Computed values

Crystal, System, Functional, E(triplet) − E(singlet) [eV]
gaseous ZrCl2(OEt)⁻, "singlet, anion of: dichloro(ethoxo)zirconium", r2SCAN-D4//ωB97X-D3(BJ), 0.05